DFT results

Calculations on rock salt GaN with Sc on 33.3% of the cation sites (stress-free, one quasi-random Ga32Sc16N48 cell) with r2SCAN+rVV10 yield a mean Bader charge on Ga atoms of 1.70 e, a mean Bader charge on Sc atoms of 1.92 e and a mean Bader charge on N atoms of -1.78 e.
Calculations on wurtzite GaN with Zn on 4.17% of the cation sites and Ge on 4.17% of the cation sites (stress-free, one quasi-random Ga44Zn2Ge2N48 cell) with r2SCAN+rVV10 yield a mean Bader charge on Ga atoms of 1.67 e, a mean Bader charge on Zn atoms of 1.12 e, a mean Bader charge on Ge atoms of 2.07 e and a mean Bader charge on N atoms of -1.66 e.
With r2SCAN+rVV10, we obtain for rocksalt-structured GaN with 16.7% of its cation sites taken by Ca and 16.7% by Hf (fully relaxed Ga32Ca8Hf8N48 supercell, one special quasi-random structure) a mean Bader charge on Ga atoms of 1.62 e, a mean Bader charge on Hf atoms of 2.43 e, a mean Bader charge on Ca atoms of 1.47 e and a mean Bader charge on N atoms of -1.73 e.
Calculations on cubic zinc-blende GaN with 16.7% of the cations substituted by Zn and 8.33% by Nb (fully relaxed Ga36Zn8Nb4N48 supercell, one special quasi-random structure) with r2SCAN+rVV10 yield a mean Bader charge on Ga atoms of 1.65 e, a mean Bader charge on Nb atoms of 2.34 e, a mean Bader charge on Zn atoms of 1.10 e and a mean Bader charge on N atoms of -1.61 e.
Calculations on tetragonal (P42/nmc) ZrO2 with Ga on 12.5% of the cation sites and compensating vacancies on 3.12% of the O sites (stress-free, one quasi-random Zr28Ga4O62 cell) with r2SCAN+rVV10 (remark: the tetragonal cell is distorted, and is tetragonal only on average) yield a mean Bader charge on Ga atoms of 1.97 e, a mean Bader charge on Zr atoms of 2.69 e and a mean Bader charge on O atoms of -1.34 e.
Calculations on wurtzite GaN with Be on 25% of the cation sites and Hf on 25% of the cation sites (stress-free, one quasi-random Ga24Be12Hf12N48 cell) with r2SCAN+rVV10 yield a mean Bader charge on Ga atoms of 1.64 e, a mean Bader charge on Be atoms of 1.73 e, a mean Bader charge on Hf atoms of 2.35 e and a mean Bader charge on N atoms of -1.84 e.
Calculations on rocksalt-structured GaN with 33.3% of its cation sites taken by Mg and 16.7% by Ta (fully relaxed Ga24Mg16Ta8N48 supercell, one special quasi-random structure) with r2SCAN+rVV10 yield a mean Bader charge on Ga atoms of 1.72 e, a mean Bader charge on Ta atoms of 2.62 e, a mean Bader charge on Mg atoms of 1.72 e and a mean Bader charge on N atoms of -1.87 e.
Calculations on cubic zinc-blende GaN with 8.33% of the cations substituted by Ca and 8.33% by Zr (fully relaxed Ga40Ca4Zr4N48 supercell, one special quasi-random structure) with r2SCAN+rVV10 yield a mean Bader charge on Ga atoms of 1.63 e, a mean Bader charge on Zr atoms of 2.27 e, a mean Bader charge on Ca atoms of 1.45 e and a mean Bader charge on N atoms of -1.67 e.
With r2SCAN+rVV10, we obtain for wurtzite-type GaN with zinc substituted on 16.7% and tantalum on 8.33% of the cation sites (fully relaxed Ga36Zn8Ta4N48 supercell, one special quasi-random structure) a mean Bader charge on Ga atoms of 1.66 e, a mean Bader charge on Zn atoms of 1.12 e, a mean Bader charge on Ta atoms of 2.50 e and a mean Bader charge on N atoms of -1.64 e.
Calculations on wurtzite GaN with Mg on 25% of the cation sites and Ti on 25% of the cation sites (stress-free, one quasi-random Ga24Mg12Ti12N48 cell) with r2SCAN+rVV10 yield a mean Bader charge on Ga atoms of 1.65 e, a mean Bader charge on Mg atoms of 1.70 e, a mean Bader charge on Ti atoms of 2.03 e and a mean Bader charge on N atoms of -1.76 e.
With r2SCAN+rVV10, we obtain for wurtzite GaN with Dy on 25% of the cation sites (stress-free, one quasi-random Ga36Dy12N48 cell) a mean Bader charge on Ga atoms of 1.63 e, a mean Bader charge on Dy atoms of 1.90 e and a mean Bader charge on N atoms of -1.70 e.
Calculations on wurtzite-type GaN containing Ti at 12.5% of cation sites and charge-balancing cation vacancies at 4.17% of cation sites (fully relaxed Ga40Ti6N48 supercell, one special quasi-random structure) with r2SCAN+rVV10 yield a mean Bader charge on Ga atoms of 1.67 e, a mean Bader charge on Ti atoms of 2.03 e and a mean Bader charge on N atoms of -1.64 e.
Calculations on layered hexagonal GaN alloyed with Li and Zr (2.08% and 4.17% of the cation sublattice, respectively), flat layers imposed (fully relaxed Ga45Zr2LiN48 supercell, one special quasi-random structure) with r2SCAN+rVV10 yield a mean Bader charge on Ga atoms of 1.70 e, a mean Bader charge on Zr atoms of 2.33 e, a mean Bader charge on Li atoms of 0.88 e and a mean Bader charge on N atoms of -1.71 e.
Calculations on Al-doped rocksalt Ga0.75Sc0.25N with 25% of the cation sites substituted (fully relaxed Ga24Sc12Al12N48 supercell, one special quasi-random structure) with r2SCAN+rVV10 yield a mean Bader charge on Ga atoms of 1.73 e, a mean Bader charge on Sc atoms of 1.91 e, a mean Bader charge on Al atoms of 2.52 e and a mean Bader charge on N atoms of -1.97 e.
Calculations on In-doped wurtzite GaN with In on 33.3% of cation sites ((0001) layer biaxially strained by -1%, one Ga32In16N48 quasirandom cell, no configurational averaging) with r2SCAN+rVV10 yield a mean Bader charge on Ga atoms of 1.66 e, a mean Bader charge on In atoms of 1.56 e and a mean Bader charge on N atoms of -1.63 e.
With r2SCAN+rVV10, we obtain for Sc-doped wurtzite GaN with Sc on 16.7% of cation sites ((0001) layer biaxially strained by -3%, one Ga40Sc8N48 quasirandom cell, no configurational averaging) a mean Bader charge on Ga atoms of 1.66 e, a mean Bader charge on Sc atoms of 1.88 e and a mean Bader charge on N atoms of -1.70 e.
With r2SCAN+rVV10, we obtain for polar orthorhombic (Pca21) ZrO2 with Ga on 6.25% of the cation sites and compensating vacancies on 1.56% of the O sites ((001) layer biaxially strained by -3%, one Zr30Ga2O63 quasirandom cell, no configurational averaging) a mean Bader charge on Ga atoms of 2.03 e, a mean Bader charge on Zr atoms of 2.68 e and a mean Bader charge on O atoms of -1.34 e.
Calculations on layered hexagonal GaN alloyed with Mg and Zr (8.33% and 8.33% of the cation sublattice, respectively), flat layers imposed (fully relaxed Ga40Mg4Zr4N48 supercell, one special quasi-random structure) with r2SCAN+rVV10 yield a mean Bader charge on Ga atoms of 1.69 e, a mean Bader charge on Mg atoms of 1.71 e, a mean Bader charge on Zr atoms of 2.33 e and a mean Bader charge on N atoms of -1.75 e.
With r2SCAN+rVV10, we obtain for O-deficient, Ga-doped monoclinic ZrO2 (P21/c), 12.5% of cation sites holding Ga and 3.12% of O sites empty for charge neutrality (in-plane lattice fixed to the polar phase's (001) plane at +2% biaxial strain, most stable orientation of this phase, one Zr28Ga4O62 special quasirandom structure) a mean Bader charge on Ga atoms of 2.00 e, a mean Bader charge on Zr atoms of 2.68 e and a mean Bader charge on O atoms of -1.34 e.
Calculations on wurtzite GaN with Li on 8.33% of the cation sites and Si on 16.7% of the cation sites (stress-free, one quasi-random Ga36Si8Li4N48 cell) with r2SCAN+rVV10 yield a mean Bader charge on Ga atoms of 1.67 e, a mean Bader charge on Si atoms of 3.15 e, a mean Bader charge on Li atoms of 0.87 e and a mean Bader charge on N atoms of -1.85 e.
Calculations on rock salt GaN with Mg on 12.5% of the cation sites and Hf on 12.5% of the cation sites (stress-free, one quasi-random Ga36Mg6Hf6N48 cell) with r2SCAN+rVV10 yield a mean Bader charge on Ga atoms of 1.73 e, a mean Bader charge on Hf atoms of 2.43 e, a mean Bader charge on Mg atoms of 1.72 e and a mean Bader charge on N atoms of -1.81 e.
Calculations on Y-doped rocksalt GaN with 50% of the cation sites substituted (fully relaxed Ga24Y24N48 supercell, one special quasi-random structure) with r2SCAN+rVV10 yield a mean Bader charge on Ga atoms of 1.55 e, a mean Bader charge on Y atoms of 2.01 e and a mean Bader charge on N atoms of -1.78 e.
Calculations on a rocksalt (RS) GaN supercell with 18.8 substitutional Zn atoms per 100 cation sites and 6.25 compensating vacancies per 100 N sites (fully relaxed Ga39Zn9N45 supercell, one special quasi-random structure) with r2SCAN+rVV10 yield a mean Bader charge on Ga atoms of 1.71 e, a mean Bader charge on Zn atoms of 1.17 e and a mean Bader charge on N atoms of -1.71 e.
Calculations on Sc-doped wurtzite GaN with Sc on 8.33% of cation sites ((0001) layer biaxially strained by +1%, one Ga44Sc4N48 quasirandom cell, no configurational averaging) with r2SCAN+rVV10 yield a mean Bader charge on Ga atoms of 1.66 e, a mean Bader charge on Sc atoms of 1.91 e and a mean Bader charge on N atoms of -1.68 e.